1. Ag6Mo2O7F3Cl (space group P3m1), neutral O vacancy (site 1 of 3), 38-atom cell: GW (G0W0 from r²SCAN) theoretical widest gap near the Fermi level 3.063 eV, theoretical gap between filled and empty levels 3.063 eV
2. orthorhombic H2HgNCl (space group Pmma), neutral vacant N site (VN), 40-atom supercell: HSE06+D3(BJ) theoretical widest gap near the Fermi level 1.558 eV, theoretical gap between filled and empty levels 0.894 eV, net spin moment of the cell 1 μB, largest spin moment on one atom 0.162 μB
3. LiNbO3-type zinc metastannate (space group R3c), Na replacing Sn (NaSn), substituted fraction x = 1/8: HSE theoretical widest gap near the Fermi level 2.098 eV, theoretical gap between filled and empty levels 0.164 eV, net spin moment of the cell 3 μB, largest spin moment on one atom 0.335 μB; vs experiment: undoped ZnSnO3 (R3c): band gap 3.4 eV
4. orthorhombic ordered Sc0.875Al0.125N (space group Pmmm): DD-PBE0 theoretical widest gap near the Fermi level 0.765 eV, theoretical gap between filled and empty levels 0.765 eV
5. rhombohedral IrSF (space group R3m), I replacing S (IS), substituted fraction x = 1/16: HSE06+D3(BJ) theoretical widest gap near the Fermi level 1.596 eV, theoretical gap between filled and empty levels 0.000 eV, net spin moment of the cell 1 μB, largest spin moment on one atom 0.192 μB
6. PtSSe, free-standing 2D crystal: HSE theoretical widest gap near the Fermi level 2.342 eV, theoretical gap between filled and empty levels 2.342 eV
7. trigonal Mo3S5Se (space group P3m1): DD-RSH-CAM theoretical widest gap near the Fermi level 1.049 eV, theoretical gap between filled and empty levels 1.049 eV
8. orthorhombic PtCuPS2 (space group Cmc21): HSE theoretical widest gap near the Fermi level 0.775 eV, theoretical gap between filled and empty levels 0.775 eV